{"formula": "Sn2SiGe5", "sg": "Cm", "case": "+2% biaxial strain in the (001) plane", "xc": "PET-MAD-S 1.6 (machine-learned potential)", "min. optical phonon freq. at Γ (imag. as negative) [cm⁻¹]": 54.65}
{"formula": "La2SSe2", "sg": "Immm", "xc": "GGA-PBEsol", "min. optical phonon freq. at Γ (imag. as negative) [cm⁻¹]": 76.54, "mean electronic dielectric constant ε_∞": 6.388, "lattice thermal conductivity (κ_xx + κ_yy + κ_zz)/3 at 300 K [W m-1 K-1]": 4.638, "average κ_L at 300 K (isotopically pure) [W m-1 K-1]": 4.680, "mean long-wavelength refractive index": 2.527}
{"formula": "ordered Mg₀.₂₅Cd₀.₇₅F₂", "sg": "Immm, #71", "xc": "TM", "formation energy [eV per atom]": -2.58}
{"formula": "Pt₂AuZn₃ intermetallic", "sg": "P4/mmm, #123", "case": "at a pressure of 3 GPa", "xc": "r2SCAN meta-GGA", "cell volume per atom [Å³ per atom]": 14.4}
{"formula": "Cs₃FI₂", "sg": "P-3m1, #164", "xc": "r2SCAN meta-GGA", "formation energy [eV per atom]": -2.15}
{"formula": "HfH2Se2", "sg": "C2/m", "xc": "HSE06+D3(BJ)", "calculated band gap [eV]": 1.11}
{"formula": "rhenium molybdenum selenide ReMo₃Se₈", "sg": "P-6m2, #187", "xc": "HSE06+D3(BJ)", "C33 [GPa]": 90.30, "C44 [GPa]": 35.03, "Voigt-Reuss-Hill Poisson ratio ν_VRH": 0.183}
{"formula": "PoAl₂S₄", "sg": "I4/m, #87", "xc": "r2SCAN meta-GGA", "formation energy [eV per atom]": -0.94}
{"formula": "Ag₃CuIn₂ intermetallic", "sg": "Pm, #6", "xc": "GGA-PBEsol", "remark": "doubtful", "near-Fermi-level density of states (DOS, window half-width ≈ 0.4 eV) [states/eV per atom]": 0.255}
{"formula": "HfTaPd₁₀ intermetallic", "sg": "C2/m, #12", "xc": "r2SCAN meta-GGA", "calculated band gap [eV]": 0.00}
{"formula": "Ag₂TeI₄", "sg": "I4/m, #87", "case": "(100) plane strained biaxially by +0.8%", "xc": "r²SCAN+D3(BJ)-ATM", "cell volume per atom [Å³ per atom]": 36.1}
{"formula": "In4NP2As", "sg": "Cm", "xc": "PBE0", "cell volume per atom [Å³ per atom]": 23.3}
{"formula": "AlNbO4", "sg": "F-43m", "xc": "HSE06 hybrid DFT", "lattice parameter a [Å]": 8.249, "D_calc [g/cm3]": 2.176, "mean nearest-neighbor separation [Å]": 1.760}
{"formula": "InAgAt₄", "sg": "I-4, #82", "case": "(001) plane strained biaxially by -0.8%", "xc": "r2SCAN meta-GGA", "remark": "without LO-TO splitting", "highest-frequency Γ mode without LO–TO splitting [cm⁻¹]": 152}
{"formula": "Ga₃BP₄", "sg": "R3m, #160", "case": "[0001] axis strained by +2%, remaining dimensions unchanged", "xc": "GW (G₀W₀@HSE06)", "calculated band gap [eV]": 1.87}
{"formula": "lanthanum lutetium niobium oxide LaLuNb₂O₈", "sg": "Cm, #8", "xc": "r2SCAN meta-GGA", "calculated band gap [eV]": 3.30}
{"formula": "ordered In₀.₂Ga₀.₈N", "sg": "R3m, #160", "xc": "GFN1-xTB (tight binding)", "cell volume per atom [Å³ per atom]": 13.7}
{"formula": "AgRu₇ intermetallic", "sg": "P4/mmm, #123", "xc": "r²SCAN+SOC", "formation energy [eV per atom]": 0.23}
{"formula": "wolframite-type nickel(II) molybdate", "sg": "P2/c, #13", "case": "+2% equibiaxial strain in (010), other strain components zero", "xc": "HSE12s", "remark": "not the ground state", "magnetization M [Bohr magnetons per atom]": 0.33}
{"formula": "Zr₆CuSn intermetallic", "sg": "Pm-3, #200", "xc": "GGA-PBEsol", "intrinsic resistivity at 300 K [μΩ·cm]": 40.3}
{"formula": "TiCrRu₄Ir₂ intermetallic", "sg": "Cmmm, #65", "xc": "revTPSS", "remark": "doubtful: it includes the strain energy of another functional's geometry", "mixing energy relative to TiCrIr₆ and TiCrRu₆ in the P4/mmm structure [meV/atom]": -30.88}
{"formula": "AsOF", "sg": "Pna2₁, #33", "case": "+2% uniaxial strain parallel to [001]", "xc": "HSE06+D3(BJ)", "calculated lowest direct bandgap [eV]": 5.583, "strain energy E_s [meV/atom]": 0.440, "uniaxial stress (+ tensile, − compressive) [GPa]": 0.407}
{"formula": "PtSi2", "sg": "Pnnm", "xc": "WC", "near-Fermi-level density of states (DOS, window half-width ≈ 0.2 eV) [states/eV per atom]": 0.324}
{"formula": "wurtzite beryllium telluride", "case": "(11-20) plane strained biaxially by -0.75%", "xc": "r2SCAN meta-GGA", "strain energy E_s [meV/atom]": 1.135, "mean biaxial stress (tension positive) [GPa]": -1.058}
{"formula": "ordered RbMg₀.₅Cd₀.₅F₃", "sg": "Fm-3m, #225", "case": "(001) plane strained biaxially by +2.25%", "xc": "GGA-PBEsol", "strain energy E_s [meV/atom]": 5.976, "mean biaxial stress (tension positive) [GPa]": 2.688}
{"formula": "AgYOSe", "sg": "R-3m, #166", "xc": "DFT-LDA", "min. optical phonon freq. at Γ (imag. as negative) [cm⁻¹]": 81.58}
{"formula": "barium bismuth sulfide BaBi₂S₄", "sg": "R-3m, #166", "xc": "DFT-LDA", "formation energy [eV per atom]": -1.01}
{"formula": "Y2RuZn2", "sg": "I4/mmm", "case": "on the lattice of Sc2RuZn2", "xc": "HSE06 hybrid DFT", "calculated band gap [eV]": 0.00}
{"formula": "ordered RbKSe₀.₅S₀.₅", "sg": "Pmn2₁, #31", "xc": "HSE06 hybrid DFT", "calculated lowest direct bandgap [eV]": 3.060}
{"formula": "titanium zinc gallium germanide Ti₃ZnGa₃Ge₂", "sg": "P-62m, #189", "case": "constrained to the Sc₃ZnGa₃Ge₂ lattice", "xc": "HSE06 hybrid DFT", "near-Fermi-level density of states (DOS, window half-width ≈ 0.2 eV) [states/eV per atom]": 0.486}
{"formula": "hafnium zirconium silicide HfZrSi", "sg": "P4/nmm, #129", "case": "constrained to the HfTiSi lattice", "xc": "r²SCAN+rVV10", "near-Fermi-level density of states (DOS, window half-width ≈ 0.2 eV) [states/eV per atom]": 0.438}
{"formula": "potassium copper chloride KCuCl₂", "sg": "R-3m, #166", "xc": "B1WC", "calculated band gap [eV]": 4.78}